{"formula": "rhombohedral In4GaP5", "sg": "#160", "xc": "PET-MAD-S 1.6 (machine-learned potential)", "GH [GPa]": 32.90, "Hill-averaged Young's modulus [GPa]": 84.73, "elastic constant C11 [GPa]": 116.1, "elastic constant C12 [GPa]": 44.23, "elastic constant C13 [GPa]": 36.91, "elastic constant C33 [GPa]": 131.2}
{"formula": "CaMgTe2", "sg": "R-3m", "xc": "PET-OMAD-S (machine-learned potential)", "GH [GPa]": 28.22, "Hill-averaged Young's modulus [GPa]": 70.38, "elastic constant C11 [GPa]": 82.81, "elastic constant C12 [GPa]": 27.42, "elastic constant C13 [GPa]": 29.58, "elastic constant C33 [GPa]": 78.72}
{"formula": "Sr4ZnCdBi4", "sg": "Cm", "xc": "SevenNet-l3i5+D3(BJ) (machine-learned potential)", "remark": "doubtful: it relaxed to a cell whose proportions differ from the given one's by over 8%", "GH [GPa]": 12.61, "Hill-averaged Young's modulus [GPa]": 33.08, "highest Γ-point phonon frequency of the simulation cell [cm-1]": 136.0, "Sr2CdBi2–Sr2ZnBi2 mixing energy (Cmc21 endmembers as reference) [meV atom⁻¹]": 2.357, "polycrystalline Poisson's ratio ν (Hill average)": 0.311, "polycrystalline longitudinal elastic wave velocity vl [km/s]": 2.583}
{"formula": "monoclinic Ca2Ti2SnO8", "sg": "#12", "xc": "Hartree-Fock", "GH [GPa]": 67.05, "Hill-averaged Young's modulus [GPa]": 174.5, "polycrystalline Poisson's ratio ν (Hill average)": 0.301, "polycrystalline longitudinal elastic wave velocity vl [km/s]": 7.545, "aggregate shear-wave velocity VS [km/s]": 4.024, "Debye temperature from elastic constants [K]": 568.7}
{"formula": "cubic Sc2RuNi", "sg": "#225", "xc": "PET-OMAD-S (machine-learned potential)", "GH [GPa]": 50.29, "Hill-averaged Young's modulus [GPa]": 133.4, "elastic constant C11 [GPa]": 182.6, "elastic constant C12 [GPa]": 101.1, "elastic constant C44 [GPa]": 57.89, "polycrystalline Poisson's ratio ν (Hill average)": 0.327}
{"formula": "tetragonal Hf4AlPb", "sg": "#97", "xc": "MACE-MPA-0 (machine-learned potential)", "GH [GPa]": 39.17, "Hill-averaged Young's modulus [GPa]": 105.3, "elastic constant C11 [GPa]": 154.0, "elastic constant C12 [GPa]": 117.8, "elastic constant C13 [GPa]": 73.89, "elastic constant C33 [GPa]": 172.0}
{"formula": "tetragonal LaIn2HgSi", "sg": "#107", "xc": "PET-OMat-S (machine-learned potential)", "GH [GPa]": 10.63, "Hill-averaged Young's modulus [GPa]": 29.78, "elastic constant C11 [GPa]": 71.41, "elastic constant C12 [GPa]": 47.47, "elastic constant C13 [GPa]": 36.26, "elastic constant C33 [GPa]": 68.34}
{"formula": "orthorhombic BaSrHgSb2", "sg": "#36", "xc": "PBEsol+D3(BJ)", "GH [GPa]": 22.65, "Hill-averaged Young's modulus [GPa]": 58.25, "polycrystalline Poisson's ratio ν (Hill average)": 0.286, "polycrystalline longitudinal elastic wave velocity vl [km/s]": 3.265, "aggregate shear-wave velocity VS [km/s]": 1.787, "Debye temperature from elastic constants [K]": 188.2}
{"formula": "orthorhombic Cu5Ge", "sg": "#65", "xc": "SevenNet-0 (machine-learned potential)", "GH [GPa]": 21.78, "Hill-averaged Young's modulus [GPa]": 61.77, "polycrystalline Poisson's ratio ν (Hill average)": 0.418, "polycrystalline longitudinal elastic wave velocity vl [km/s]": 4.238, "aggregate shear-wave velocity VS [km/s]": 1.589, "Debye temperature from elastic constants [K]": 231.2}
{"formula": "tetragonal Mg2ScCu", "sg": "#139", "xc": "PET-OMat-S (machine-learned potential)", "GH [GPa]": 26.48, "Hill-averaged Young's modulus [GPa]": 68.19, "elastic constant C11 [GPa]": 84.85, "elastic constant C12 [GPa]": 36.90, "elastic constant C13 [GPa]": 43.69, "elastic constant C33 [GPa]": 65.10}
{"formula": "Sc2HfO5", "sg": "C2/c", "xc": "DFT-PBEsol", "GH [GPa]": 76.00, "Hill-averaged Young's modulus [GPa]": 199.9, "polycrystalline Poisson's ratio ν (Hill average)": 0.315, "polycrystalline longitudinal elastic wave velocity vl [km/s]": 6.897, "aggregate shear-wave velocity VS [km/s]": 3.582}
{"formula": "orthorhombic PtPbS", "sg": "#29", "xc": "PET-MAD-S 1.6 (machine-learned potential)", "GH [GPa]": 48.70, "Hill-averaged Young's modulus [GPa]": 126.1, "polycrystalline Poisson's ratio ν (Hill average)": 0.295, "polycrystalline longitudinal elastic wave velocity vl [km/s]": 3.796, "aggregate shear-wave velocity VS [km/s]": 2.047, "Debye temperature from elastic constants [K]": 247.8}
{"formula": "monoclinic In2AlAs2Sb", "sg": "#8", "xc": "DFT-PBEsol", "GH [GPa]": 27.20, "Hill-averaged Young's modulus [GPa]": 69.98, "polycrystalline Poisson's ratio ν (Hill average)": 0.286, "empirically estimated Vickers hardness [GPa]": 4.107, "polycrystalline longitudinal elastic wave velocity vl [km/s]": 4.186, "aggregate shear-wave velocity VS [km/s]": 2.290}
{"formula": "cubic MoIrGe", "sg": "#216", "xc": "PET-MAD-S 1.6 (machine-learned potential)", "GH [GPa]": 44.05, "Hill-averaged Young's modulus [GPa]": 121.5, "elastic constant C11 [GPa]": 206.5, "elastic constant C12 [GPa]": 147.8, "elastic constant C44 [GPa]": 57.82, "polycrystalline Poisson's ratio ν (Hill average)": 0.379}
{"formula": "trigonal PbSn2Te3", "sg": "#164", "xc": "PET-OMAD-S (machine-learned potential)", "GH [GPa]": 21.60, "Hill-averaged Young's modulus [GPa]": 55.42, "elastic constant C11 [GPa]": 71.27, "elastic constant C12 [GPa]": 19.67, "elastic constant C13 [GPa]": 36.54, "elastic constant C33 [GPa]": 55.29}
{"formula": "hexagonal Hf4AuN2S", "sg": "#187", "xc": "PET-OMat-S (machine-learned potential)", "GH [GPa]": 85.75, "Hill-averaged Young's modulus [GPa]": 219.5, "elastic constant C11 [GPa]": 262.2, "elastic constant C12 [GPa]": 93.84, "elastic constant C13 [GPa]": 128.1, "elastic constant C33 [GPa]": 279.6}